First-principles data

Task: estimate the DFT (LDA) result for the (11-20) surface plane of rhombohedral Zr2IrAuSn2 (R3m, no. 160) (6.8 Å thick film).
Answer: surface energy per unit area 2.09 J/m2

Q: What does DFT-PBEsol give for the (001) surface plane of zeta-Fe2N-type ditungsten carbide (5.2 Å thick film)?
A: The surface energy per unit area is 3.54 J/m2.

Q: What does WC give for the (110) surface plane of cubic AgPb (Pm-3m, no. 221) (10.4 Å thick film) (remark: doubtful: it includes the strain energy of another functional's geometry)?
A: The surface energy per unit area is 0.57 J/m2.

Task: estimate the DFT-PBEsol result for the (100) surface plane of monoclinic OsRuAl4 (C2/m, no. 12) (4.2 Å thick film).
Answer: surface energy per unit area 1.96 J/m2

Q: What does PET-OMat-S+D3(BJ) (machine-learned potential) give for the (11-20) surface plane of rhombohedral ordered Ga0.5Al0.5Sb (R3m, no. 160) (4.4 Å thick film)?
A: The surface energy per unit area is 0.62 J/m2.

Q: What does DFT-r2SCAN give for the (001) surface plane of monoclinic ordered NiGe0.5Si0.5 (P21, no. 4) (9.2 Å thick film)?
A: The surface energy per unit area is 0.70 J/m2.

Q: What does DFT-PBEsol give for the (10-10) surface of wurtzite ZnO (P63mc) (5.6 Å film)?
A: The surface energy per unit area is 0.93 J/m2.

Q: What does DFT-r2SCAN give for the (010) surface plane of orthorhombic MgCdZn2O4 (Amm2, no. 38) (7.9 Å thick film) (remark: doubtful: it includes the strain energy of another functional's geometry)?
A: The surface energy per unit area is 2.65 J/m2.

Task: estimate the SevenNet-0 (machine-learned potential) result for the (100) surface of LaSn2 (Cmmm) (6.8 Å film).
Answer: surface energy per unit area 0.67 J/m2

Q: What does DFT-PBEsol give for the (110) surface plane of tetragonal ordered Hf0.5Ti0.5N (P4/mmm, no. 123) (10.9 Å thick film)?
A: The surface energy per unit area is 1.53 J/m2.

Q: What does DFT-PBE give for the (110) surface plane of monoclinic CoPtNiAl3 (C2/m, no. 12) (4.9 Å thick film)?
A: The surface energy per unit area is 1.61 J/m2.

Q: What does EAM (force field) give for the (111) surface plane of L12 Ni3Fe (Pm-3m, no. 221) (6.1 Å thick film)?
A: The surface energy per unit area is 1.66 J/m2.

Q: What does DFT-PBEsol give for the (100) surface plane of α-cristobalite-like carbon dioxide (4.0 Å thick film)?
A: The surface energy per unit area is -0.67 J/m2.

Task: estimate the SevenNet-0 (machine-learned potential) result for the (001) surface plane of monoclinic MnFeGaAs (P21, no. 4) (4.7 Å thick film).
Answer: surface energy per unit area 0.77 J/m2

Q: What does MACE-MPA-0 (machine-learned potential) give for the (100) surface plane of orthorhombic YCu2 (Imma, no. 74) (4.2 Å thick film)?
A: The surface energy per unit area is 1.23 J/m2.

Task: estimate the DFT-r2SCAN result for the (010) surface plane of monoclinic Al6P2As3Sb (Cm, no. 8) (6.1 Å thick film).
Answer: surface energy per unit area 0.83 J/m2

Q: What does CHGNet 0.3.0 (machine-learned potential) give for the (11-20) surface of NaTaO3 (R3c) (5.5 Å film)?
A: The surface energy per unit area is 0.67 J/m2.

Task: estimate the DFT-PBEsol result for the (100) surface plane of tetragonal SrCaTi2O6 (I-42m, no. 121) (5.4 Å thick film).
Answer: surface energy per unit area 0.92 J/m2

Q: What does DFT-PBEsol give for the (100) surface plane of orthorhombic MoMn (Cmmm, no. 65) (10.9 Å thick film) (remark: doubtful: it includes the strain energy of another functional's geometry)?
A: The surface energy per unit area is 3.05 J/m2.

Q: What does WC give for the (010) surface of Cd3ZnSSe3 (Cm) (4.2 Å film) (remark: doubtful: it includes the strain energy of another functional's geometry)?
A: The surface energy per unit area is 0.31 J/m2.

Task: estimate the vdW-DF result for the (010) surface plane of monoclinic ordered Ga0.5Al1.5S3 (Cm, no. 8) (3.6 Å thick film) (remark: doubtful: it includes the strain energy of another functional's geometry).
Answer: surface energy per unit area 0.41 J/m2

Q: What does PET-MAD-S 1.6 (machine-learned potential) give for the (0001) surface plane of hexagonal LaAu3 (P63/mmc, no. 194) (4.7 Å thick film)?
A: The surface energy per unit area is 0.99 J/m2.

Task: estimate the PET-OMAD-S (machine-learned potential) result for the (001) surface plane of monoclinic TiTaSi4 (P2/c, no. 13) (4.1 Å thick film).
Answer: surface energy per unit area 2.49 J/m2

Task: estimate the DFT-PBEsol result for the (11-20) surface of PtCuAl4 (R-3m) (6.2 Å film).
Answer: surface energy per unit area 1.50 J/m2